Simulation summary

According to PET-OMat-S (machine-learned potential), a neutral phosphorus antisite on the indium site (P_In) (site 1 of 7) in orthorhombic As4In7N2P (Imm2, no. 44) (28-atom simulation cell, with respect to the elemental phases) has an E_f of 0.31 eV.

At the HSE06 level, Hf4C2AsTe (P-6m2) shows a DOS within ~0.4 eV of EF of 0.240 states/eV per atom.

At the r²SCAN level, tetragonal Ag4CaP2(001) surface (P42/mnm, no. 136) (d_slab = 10.2 Å) shows a theoretical VBM–CBM gap of 0.00 eV.

According to GGA-PBEsol, hexagonal Al3Ca2Pd(10-10) surface (P63/mmc, no. 194) (d_slab = 9.7 Å) has a DOS within ~0.2 eV of EF of 0.530 states/eV per atom.

At the r²SCAN level, the (001) surface of Nb4SnSe8 (F-43m) (10.5 Å film) shows a conduction band minimum below the vacuum level of 4.66 eV.

According to GGA-PBEsol, monoclinic Ge2Si2Y3(001) surface (C2/m, no. 12) (d_slab = 20.0 Å) has a surface energy per unit area of 1.14 J/m².

At the PBE0 level, zinc-blende SZn (F-43m, no. 216) shows a theoretical largest gap near EF of 4.037 eV and a theoretical energy separation between the highest filled and lowest empty states of 4.037 eV. Experiment gives it a band gap of 3.67 eV (cubic, 298 K).

According to HSE06, rhombohedral AlHf2N (R-3m, no. 166) has a DOS within ~0.2 eV of EF of 0.285 states/eV per atom and a ⟨vF⟩ of 6.123 10⁵ m/s.

According to HSE06, a (110) film of Ta5Mo4Co (about 9 Å thick) has a DOS within ~0.2 eV of EF of 0.614 states/eV per atom.

At the GGA-PBEsol level, orthorhombic CuKNaS2 (Cmc21, no. 36) shows a DOS within ~0.4 eV of EF of 0.380 states/eV per atom.

According to GGA-PBEsol, the (100) surface of TiV5 (Cmmm) (8.6 Å film) has a surface energy per unit area of 2.47 J/m².

According to r²SCAN, monoclinic Ag3Al4Co6Rh3 (Cm, no. 8) has a net magnetization of 0.69 μB/atom.

According to SCAN+rVV10, a neutral sulfur monovacancy (V_S) in rhombohedral BrH3S (R3m, no. 160) (35-atom simulation cell, with respect to the elemental phases) (remark: doubtful: it includes the strain energy of another functional's geometry) has an E_f of 1.40 eV.

At the r²SCAN level, trigonal As2Mg2Y(10-11) surface (P-3m1, no. 164) (d_slab = 13.1 Å) shows a surface energy per unit area of 0.68 J/m².

At the HSE12s level, substitutional lead on the niobium site (Pb_Nb) (site 2 of 2) in monoclinic C5Nb6 (1/18 substitution) shows a DOS within ~0.4 eV of EF of 0.295 states/eV per atom.

At the HSE06 level, substitutional arsenic on the oxygen site (As_O) (site 2 of 7) in triclinic Mg2O7V2 (3.57% As doping) (remark: doubtful) shows a theoretical largest gap near EF of 1.992 eV.